Compound & Symmetry & Method & Result \\
\hline
C17H13N3O2S & P-1 & r2SCAN+rVV10 & electrons per atom (filled shells, C 2p) 2.7; band centre from the valence band top (filled shells, C 2p) -4.77 eV; electrons per atom (filled shells, H 1s) 0.7; band centre from the valence band top (filled shells, H 1s) -5.70 eV; electrons per atom (filled shells, O 2p) 4.7; band centre from the valence band top (filled shells, O 2p) -3.28 eV \\
Pd$_{6}$GaSn$_{2}$ & No. 189 & r²SCAN & electrons per atom (filled shells, Pd 4d) 9.4; band centre from the Fermi level (filled shells, Pd 4d) -2.90 eV; electrons per atom (filled shells, Ga 4s) 1.2; band centre from the Fermi level (filled shells, Ga 4s) -6.98 eV; electrons per atom (filled shells, Ga 4p) 2.1; band centre from the Fermi level (filled shells, Ga 4p) -3.68 eV \\
YFeGe2 & Pnma & r²SCAN & electrons per atom (filled shells, Y 4d) 2.2; band centre from the Fermi level (filled shells, Y 4d) -2.90 eV; electrons per atom (filled shells, Fe 3d) 6.8; band centre from the Fermi level (filled shells, Fe 3d) -2.66 eV; electrons per atom (filled shells, Ge 4s) 1.3; band centre from the Fermi level (filled shells, Ge 4s) -9.51 eV \\
Ca2SiN2 & Cmce & r²SCAN & electrons per atom (filled shells, Si 3p) 2.0; band centre from the Fermi level (filled shells, Si 3p) -4.10 eV; electrons per atom (filled shells, N 2p) 4.7; band centre from the Fermi level (filled shells, N 2p) -3.37 eV \\
LaNi$_{4}$Ge$_{2}$ & No. 166 & r²SCAN & electrons per atom (filled shells, La 5d) 2.2; band centre from the Fermi level (filled shells, La 5d) -2.38 eV; electrons per atom (filled shells, La 4f) 0.2; band centre from the Fermi level (filled shells, La 4f) -1.59 eV; electrons per atom (filled shells, Ni 3d) 8.9; band centre from the Fermi level (filled shells, Ni 3d) -1.88 eV \\
Cr$_{2}$VTe$_{6}$ & No. 12 & r2SCAN+rVV10 & electrons per atom (filled shells, Te 5p) 4.3; band centre from the Fermi level (filled shells, Te 5p) -2.65 eV \\
K$_{2}$PaCl$_{4}$F$_{2}$ & No. 12 & r2SCAN+rVV10 & electrons per atom (filled shells, Cl 3p) 5.5; band centre from the valence band top (filled shells, Cl 3p) -4.38 eV; electrons per atom (filled shells, F 2p) 5.4; band centre from the valence band top (filled shells, F 2p) -6.38 eV \\
SrTiGeO$_{5}$ & No. 15 & r²SCAN & electrons per atom (filled shells, Ti 3d) 1.9; band centre from the valence band top (filled shells, Ti 3d) -2.83 eV; electrons per atom (filled shells, Ge 4s) 0.5; band centre from the valence band top (filled shells, Ge 4s) -6.77 eV; electrons per atom (filled shells, Ge 4p) 1.0; band centre from the valence band top (filled shells, Ge 4p) -3.89 eV \\
Pd$_{8}$GeSb$_{2}$ & No. 71 & r²SCAN & electrons per atom (filled shells, Pd 4d) 9.4; band centre from the Fermi level (filled shells, Pd 4d) -3.19 eV; electrons per atom (filled shells, Ge 4s) 1.5; band centre from the Fermi level (filled shells, Ge 4s) -9.25 eV; electrons per atom (filled shells, Ge 4p) 2.6; band centre from the Fermi level (filled shells, Ge 4p) -4.40 eV \\
GdCu$_{2}$Zn$_{3}$ & No. 191 & r²SCAN & electrons per atom (filled shells, Gd 5d) 2.8; band centre from the Fermi level (filled shells, Gd 5d) -2.17 eV; electrons per atom (filled shells, Gd 4f) 7.0; band centre from the Fermi level (filled shells, Gd 4f) -5.32 eV; electrons per atom (filled shells, Cu 3d) 9.8; band centre from the Fermi level (filled shells, Cu 3d) -3.26 eV \\
Mn$_{2}$Ru & No. 227 & r²SCAN & electrons per atom (filled shells, Mn 3d) 5.7; band centre from the Fermi level (filled shells, Mn 3d) -3.23 eV; electrons per atom (filled shells, Ru 4d) 7.4; band centre from the Fermi level (filled shells, Ru 4d) -2.44 eV \\
ScAlCO & No. 166 & r²SCAN & electrons per atom (filled shells, O 2p) 5.0; band centre from the valence band top (filled shells, O 2p) -6.13 eV \\
HfTa$_{4}$Mn$_{5}$ & No. 123 & r²SCAN & electrons per atom (filled shells, Hf 5d) 3.2; band centre from the Fermi level (filled shells, Hf 5d) -2.03 eV; electrons per atom (filled shells, Ta 5d) 4.0; band centre from the Fermi level (filled shells, Ta 5d) -2.54 eV; electrons per atom (filled shells, Mn 3d) 6.0; band centre from the Fermi level (filled shells, Mn 3d) -1.51 eV \\
La$_{3}$Fe$_{2}$Sn$_{7}$ & No. 65 & r²SCAN & electrons per atom (filled shells, Sn 5s) 1.4; band centre from the Fermi level (filled shells, Sn 5s) -7.46 eV; electrons per atom (filled shells, Sn 5p) 2.7; band centre from the Fermi level (filled shells, Sn 5p) -2.73 eV \\
LiTl$_{2}$GaF$_{6}$ & No. 225 & r²SCAN & electrons per atom (filled shells, Ga 4p) 0.6; band centre from the valence band top (filled shells, Ga 4p) -4.73 eV; electrons per atom (filled shells, F 2p) 5.6; band centre from the valence band top (filled shells, F 2p) -3.18 eV \\
Li$_{2}$Mn$_{3}$I$_{8}$ & No. 166 & r2SCAN+U+rVV10 & electrons per atom (filled shells, Mn 3d) 5.3; band centre from the valence band top (filled shells, Mn 3d) -3.90 eV; electrons per atom (filled shells, I 5p) 5.6; band centre from the valence band top (filled shells, I 5p) -1.89 eV \\